First-principles data

| formula | symmetry | case | method | remark | result |
|---|---|---|---|---|---|
| tetragonal Ga₂SiSe | I-42d | (110) facet, 10.0 Å film | HSE06 | - | mean NN distance 2.422 Å; separation of the film's two opposite outermost atomic planes 8.892 Å; smallest interatomic separation 2.377 Å |
| CrCo5Ga4 | P4/mmm | (110) surface, 8.0 Å film | HSE06 | - | magnetization M 1.0 Bohr magnetons per atom |
| Sr3MgV2O9 | P-3m1 | Mo substituting for V, 1 in 6 | r²SCAN+rVV10 | - | M_tot per cell 1 μB; highest spin moment of any atom 0.208 μB |
| Sc6PtSe5 | C2/m | - | r2SCAN | - | unit cell dimension a 6.741 Å; lattice constant b 11.67 Å; cell parameter along the c axis 6.734 Å |
| orthorhombic MnFe₅PtPd | Amm2 | - | r2SCAN | - | electronic DOS in a window of about ±0.4 eV centered on the Fermi energy 0.621 states/eV per atom; DOS spin polarization near E_F -54.77 %; highest spin moment of any atom 3.824 μB |
| NiVO4 | C2/c | (110) surface, 9.0 Å film | r2SCAN | - | highest spin moment of any atom 1.681 μB |
| monoclinic Ag₄Cu | C2/m | neutral N in an interstitial position, 30-atom cell | r²SCAN-L | - | electronic DOS in a window of about ±0.4 eV centered on the Fermi energy 0.268 states/eV per atom |
| HfPtPdCu | I-4m2 | neutral Cu-on-Pt antisite, 32-atom cell | PBEsol | - | electronic DOS in a window of about ±0.4 eV centered on the Fermi energy 0.349 states/eV per atom |
| monoclinic Nb₃B₄ | C2/m | - | PBEsol+DMFT | - | largest screened d-shell local moment in the paramagnetic phase 0.036 μB; largest instantaneous d-shell magnetic moment 1.683 μB |
| tetragonal LaYBi | I4/mmm | Sr atom occupying a La lattice site, 1 in 10 | PET-MAD-S 1.6 (machine-learned potential) | - | substitution energy E_sub 0.6 eV |
| trirutile-type MgBi₂O₆ | - | (001) facet, 4.9 Å film | MVS | - | EA 5.7 eV |
| BaZnGe3 | I4mm | (100) surface, 4.7 Å film | PBEsol | doubtful | electronic DOS in a window of about ±0.2 eV centered on the Fermi energy 0.521 states/eV per atom |